Task: estimate the r2SCAN result for Sc2V2C3 in C2/m.
Answer: ρ_calc 4.38 g/cm3, decomposition energy (negative if stable) 29 meV atom⁻¹, cohesive energy 6.38 eV/atom and electronic density of states at the Fermi level N(EF) 0.43 per eV per atom

Q: What does r2SCAN+U give for Mo4Na3O12 in No. 148 (remark: the magnetic order is undecided)?
A: The magnetic moment per atom is 0.2 μB per atom.

Q: What does r2SCAN give for the (210) surface of PtAlSi in Cmce?
A: The work function Φ is 4.8 eV.

Task: estimate the r2SCAN result for Pd3Ni2W2 in No. 71.
Answer: heat of formation 0.0 eV/atom

Q: What does r2SCAN give for Zr11N12 in No. 164?
A: The heat of formation is -1.9 eV/atom.

Q: What does r2SCAN give for PdB in Cmcm?
A: The heat of formation is 0.0 eV/atom.

Q: What does r2SCAN+D4 give for Sc6AsTe7I7 in P321?
A: The sliding barrier ΔE_slide is 0.22 meV/Å² and the sliding energy barrier (higher value if there are two interlayer gaps) is 0.85 meV/Å².

Task: estimate the r2SCAN+rVV10 result for BiLi2Cs in No. 59.
Answer: bulk elastic modulus 16 GPa

Task: estimate the HSE06 result for Al3LiNa6Ge2O12 in No. 7.
Answer: theoretical band gap 5.0 eV

Task: estimate the HSE06 result for Mg3TeSe2 in No. 71.
Answer: theoretical band gap 1.6 eV

Q: What does r2SCAN give for GdZr6NbO16 in P1?
A: The ρ_calc is 6.10 g/cm3 and the cohesive energy is 7.38 eV/atom.

Q: What does r2SCAN give for AuPd2Lu5 in No. 130?
A: The heat of formation is -0.7 eV/atom.